DFT results

| crystal | symmetry | method | bulk modulus B [GPa] | experimental value |
|---|---|---|---|---|
| Co₂Ni₂Be | I4/mmm | r2SCAN | 208 | - |
| HfMoP | P-62m | r2SCAN | 216 | - |
| Hf₃Ni₃Sb₄ | Cm | r2SCAN+rVV10 | 113 | - |
| Pb₂ThXeO₄ | P4/mmm | r2SCAN+rVV10 | 31 | - |
| La₃Mg | Pm3̄m | r2SCAN | 30 | - |
| MnP-type cobalt monophosphide | - | r2SCAN | 200 | - |
| CsNaS | P6₃/mmc | r2SCAN | 21 | - |
| ScCoGa | Pnma | PBE | 116 | - |
| LaPtSn | P6̄m2 | r2SCAN | 88 | - |
| BaPb₂IF₅ | P4/nmm | r2SCAN | 39 | - |
| Ta₂CN | P6₃/mmc | r2SCAN | 341 | - |
| strontiofluorite (strontium fluoride) | - | r2SCAN | 74 | bulk modulus 74.5 GPa (fluorite, low-temperature limit) |
| DyNiB₄ | Imma | PBE | 182 | - |
| W₂Re₃B₂ | C2/c | r2SCAN | 365 | - |
| Li₂ZrAs₂ | P3̄m1 | r2SCAN | 62 | - |
| TlLu₂CuS₄ | P2/m | r2SCAN+rVV10 | 64 | - |
| Rh₃Tl₄In₂ | I4/mcm | r2SCAN | 79 | - |
| K₃Mg₂PbBi₃ | P2/c | r2SCAN+rVV10 | 22 | - |
| Ca₂Rh₅B₄ | Fmmm | PBE | 159 | - |
| CdCrO₃(SO₄) | P1̄ | r2SCAN | 14 | - |
| AgAuS | Pnma | r2SCAN+rVV10 | 55 | - |
| Mo₃Ru₃H₅ | P3m1 | r2SCAN | 292 | - |
| Zr2BeSiS | P-6m2 | r2SCAN | 138 | - |
| CsVO3 | Pbcm | r2SCAN+rVV10 | 30 | bulk modulus 62.9 GPa (single crystal, linear P-V fit, diamond-anvil single-crystal XRD) |